We ran vdW-DF-C09 on an ordered Ga0.6Al0.4Sb(11-20) slab (space group No. 160) (6.6 Å slab) and found that its electron affinity χ is 4.57 eV.
When an atomically thin sheet of ordered Zr0.75Ti0.25Se2 (space group No. 25) (1L nanosheet) is calculated with PBE+D3(BJ) (remark: doubtful), the electron affinity χ is 5.37 eV.
In the lab, HgTe (F-43m) shows an electron affinity of 5.5 eV. When the (110) face of coloradoite (HgTe) (9.4 Å slab) is calculated with HSE, the electron affinity χ is 4.22 eV.
When an atomically thin sheet of As (space group No. 64) (1L nanosheet) is calculated with DFT-LDA, the electron affinity χ is 4.06 eV.